{"compound": "TiZrN2O", "space_group": "Cm, #8", "system": "+1.6% [100] uniaxial strain", "method": "MACE-MPA-0 (machine-learned potential)", "average volume per atom [A^3/atom]": 11.4}
{"compound": "CrVS4 (chromium vanadium sulfide)", "space_group": "P-6m2, #187", "system": "-1.5% isotropic strain within the (0001) plane", "method": "DFT (LDA)", "average volume per atom [A^3/atom]": 15.0}
{"compound": "Hf3C2N", "space_group": "C2/m, #12", "method": "DFT (r2SCAN)", "unit-cell parameter a [Å]": 14.15, "b-axis lattice constant [Å]": 3.249, "lattice parameter c [Å]": 6.507, "ρ [g/cm3]": 13.08, "mean nearest-neighbor separation [Å]": 2.284, "angle β between the conventional lattice vectors a and c [°]": 103.3}
{"compound": "intermetallic Al2Cu", "space_group": "Immm, #71", "method": "DFT (LDA)", "electronic density of states near the Fermi level (within about 0.2 eV) [states/eV per atom]": 0.345, "mean magnitude of the group velocity on the Fermi surface [10⁵ m/s]": 10.89}
{"compound": "Li5AgO2S", "space_group": "P4/mmm", "system": "+0.75% uniaxial strain along [100]", "method": "DFT-PBEsol", "average volume per atom [A^3/atom]": 13.0}
{"compound": "Eu2ZrTiO6 (europium zirconium titanium oxide)", "space_group": "P4/mmm, #123", "method": "MACE-MPA-0 (machine-learned potential)", "bulk modulus K [GPa]": 166}
{"compound": "MgV3Sn", "space_group": "R-3m", "method": "DFT-PBE", "net magnetic moment μ [μB per atom]": 0.00}
{"compound": "PbMgSeTe", "space_group": "P3m1", "method": "HSE06@PBE", "calculated electronic band gap [eV]": 1.29}
{"compound": "TaN (tantalum nitride)", "space_group": "I4_1md, #109", "system": "(110)-plane biaxial strain: -1.5%, cell clamped out of plane", "method": "PET-OMat-S (machine-learned potential)", "elastic strain energy [meV atom⁻¹]": 13.29, "average in-plane stress (tensile positive) [GPa]": -13.31}
{"compound": "Sr2RuNbO6", "space_group": "I4/m", "system": "-2% uniaxial strain along [110]", "method": "DFT-PBEsol", "electronic density of states near the Fermi level (within about 0.2 eV) [states/eV per atom]": 0.330, "spin polarisation in the vicinity of the Fermi level [%]": -72.81, "largest atomic spin magnetic moment [μB]": 0.746, "elastic strain energy [meV atom⁻¹]": 4.910, "applied uniaxial stress (σ > 0 for tension) [GPa]": -6.444}
{"compound": "Pt2Si (platinum silicide)", "space_group": "P-62m, #189", "method": "rev-vdW-DF2", "electronic density of states near the Fermi level (within about 0.2 eV) [states/eV per atom]": 0.204}
{"compound": "intermetallic NiPt", "space_group": "P-6m2, #187", "method": "DFT-PBE", "remark": "doubtful", "mean magnitude of the group velocity on the Fermi surface [10⁵ m/s]": 2.345}